## In4Se3S (P21)
PET-MAD-S 1.6 (machine-learned potential) results
remark: doubtful: it relaxed to a cell whose proportions differ from the given one's by over 8%
isotropic aggregate VS: 1.863 km/s
θD from elastic constants: 205.3 K

## Cd4S3Se (P3m1)
DFT-PBE results
length of lattice vector a: 4.241 Å
c: 13.83 Å
mass density: 4.816 g/cc
mean nearest-neighbour distance: 2.581 Å
minimum interatomic distance: 2.567 Å